{"formula": "Sn3PtS3Se5", "sg": "P3m1", "xc": "DD-PBE0", "computed maximum bandgap in the neighbourhood of the Fermi energy [eV]": 0.789, "computed HOMO-LUMO gap [eV]": 0.789}
{"formula": "CaBi2ZrO6", "sg": "R3", "case": "tin dopant on a bismuth site (Sn_Bi) (site 2 of 2), 1 out of 8", "xc": "r²SCAN", "lattice parameter along the a axis [angstrom]": 5.906, "unit-cell parameter c [angstrom]": 14.78, "mean dopant–neighbour distance over the 6 closest atoms [angstrom]": 2.321, "ΔV/V (per-atom volumes) [%]": -1.546}
{"formula": "K2HfTaO6", "sg": "Fm-3m", "case": "strontium dopant on a potassium site (Sr_K), 1 out of 8", "xc": "HSE", "ΔE_sub [eV]": -5.58}
{"formula": "rutile lead dioxide", "case": "gallium dopant on a lead site (Ga_Pb), 1 out of 8", "xc": "PET-OMat-S (machine-learned potential)", "ΔE_sub [eV]": -0.49}
{"formula": "HfTiNbN3", "sg": "P3m1", "xc": "SevenNet-0 (machine-learned potential)", "lowest optical phonon frequency at Γ (imaginary shown as negative) [cm-1]": 96.28}
{"formula": "Sr2TiPd3As4", "sg": "P-4m2", "case": "barium dopant on a strontium site (Ba_Sr), x_Ba = 25%", "xc": "r²SCAN", "lattice parameter along the a axis [angstrom]": 4.395, "unit-cell parameter c [angstrom]": 10.64, "mean dopant–neighbour distance over the 17 closest atoms [angstrom]": 3.455, "ΔV/V (per-atom volumes) [%]": 1.620}
{"formula": "AgAu3In8", "sg": "P422", "xc": "SG4", "bulk modulus K [GPa]": 78}
{"formula": "Zr2Mo2C3 (11-20) surface", "sg": "R3m", "case": "6.3 Å thick film", "xc": "r²SCAN+SOC", "computed energy gap [eV]": 0.00}
{"formula": "Sc3In2Se6 (010) surface", "sg": "C2/m", "case": "5.8 Å thick film", "xc": "r²SCAN", "mean nearest-neighbor separation [angstrom]": 2.685, "vertical distance between the film's topmost and bottommost nuclei [angstrom]": 4.534, "shortest interatomic distance [angstrom]": 2.542}
{"formula": "ordered YTe0.5Se0.5", "sg": "P4mm", "case": "neutral selenium on the tellurium site (Se_Te), 32-atom simulation cell, with respect to the elemental phases", "xc": "OFR2", "remark": "doubtful: it includes the strain energy of another functional's geometry", "defect formation enthalpy ΔHf [eV]": -0.82}
{"formula": "In3As2Sb", "sg": "P-3m1", "case": "neutral Cu interstitial, 24-atom cell, from the pure elements", "xc": "HSE", "remark": "doubtful: it includes the strain energy of another functional's geometry", "defect formation enthalpy ΔHf [eV]": -0.04}
{"formula": "HfGeO4", "sg": "I41/amd", "xc": "GGA-PBEsol", "reciprocal of the direction-averaged inverse hole effective mass [mₑ]": 2.319, "modulus of rigidity (Hill average) [GPa]": 91.61, "VRH Young's modulus [GPa]": 240.9, "elastic constant C11 [GPa]": 384.9, "elastic constant C12 [GPa]": 83.33, "elastic constant C13 [GPa]": 143.9}
{"formula": "Ta5Ru3", "sg": "P4/mmm", "xc": "r²SCAN", "electronic DOS in a window of about ±0.4 eV centered on the Fermi energy [states/eV per atom]": 0.974}
{"formula": "zinc-blende GaP", "sg": "F-43m", "case": "Pd substituting for Ga, 1 in 27", "xc": "rVV10", "remark": "doubtful: it includes the strain energy of another functional's geometry", "ΔE_sub [eV]": 1.46}
{"formula": "Ca3VN3", "sg": "Cmcm", "case": "cadmium dopant on a vanadium site (Cd_V), 1 out of 4", "xc": "r²SCAN+rVV10", "ΔE_sub [eV]": 4.35}
{"formula": "NbFe2In", "sg": "Fm-3m", "case": "(110) surface, 4.3 Å film", "xc": "GGA-PBEsol", "surface energy γ [J m-2]": 1.99}
{"formula": "wurtzite magnesium selenide", "sg": "P63mc", "case": "sulfur dopant on a selenium site (S_Se), 1 out of 18", "xc": "MACE-MPA-0 (machine-learned potential)", "ΔE_sub [eV]": -0.25}
{"formula": "TaWMo (100) surface", "sg": "Fmm2", "case": "7.9 Å thick film", "xc": "GGA-PBEsol", "surface energy γ [J m-2]": 3.79}
{"formula": "La2RhSn4 (110) surface", "sg": "Amm2", "case": "8.1 Å thick film", "xc": "vdW-DF3-opt1", "vacuum work function [eV]": 3.72}
{"formula": "EuNiGe3 (100) surface", "sg": "I4mm", "case": "4.3 Å thick film", "xc": "GGA-PBEsol", "spin polarization P close to the Fermi level [%]": 40.27, "maximum local spin moment [μB]": 6.754}
{"formula": "Sc3Co2In4", "sg": "P-6", "case": "Fe substituting for Co (6-fold site), 1 in 6", "xc": "r²SCAN", "ΔE_sub [eV]": 0.63}
{"formula": "ordered CdS0.4Se0.6", "sg": "C2", "xc": "r²SCAN+rVV10", "V/N [Å³ per atom]": 27.0}
{"formula": "Ti3W", "sg": "Cmcm", "case": "(001) surface, 4.4 Å film", "xc": "vdW-DF-cx", "remark": "doubtful: it includes the strain energy of another functional's geometry", "surface energy γ [J m-2]": 2.24}
{"formula": "La2RhPtP2", "sg": "P-6m2", "xc": "r²SCAN", "electronic DOS in a window of about ±0.2 eV centered on the Fermi energy [states/eV per atom]": 0.298}